Simulation summary

| Compound | Symmetry | Case | Theory | Result |
|---|---|---|---|---|
| NbMn | Cmmm | (010) surface, 9.0 Å film | GGA-PBE | mean nearest-neighbour (NN) spacing 2.572 Å; slab thickness d between the centres of the outermost atoms 6.959 Å; smallest interatomic separation 2.544 Å |
| Sr2RuSnO6 | I4/m | Ga incorporated on the Ru sublattice, on 1 of 4 sublattice sites | r²SCAN | total spin moment m_s of the cell 7 μ_B; largest atomic spin magnetic moment 1.301 μ_B |